Calculations on a defect pair of a B-on-C substitution and a P-on-Si substitution (BC–PSi) in 3C-silicon carbide (No. 216) (3C polytype, charge +1, spin 1/2, about Cs symmetry, nucleus: C with 4 Si at 1.89 Å, 6.16 Å from the atom with the most spin, mean of 2 alike) with r2SCAN on HSE06 geometries (remark: probably depends on the cell's size) yield a Voronoi spin population of the atom of 0.022 electrons.
With DD-PBE0 on HSE06 geometries, we obtain for Ti on Hf's site next to interstitial H in HfO2 (Pca21) (charge -2, spin 1/2, about C1 symmetry, nucleus: Ti with 7 O at 2.08 to 2.47 Å, part of the defect and with the most spin) (remark: the electron may be partly the host's own) a Voronoi spin population of the atom of 0.916 electrons.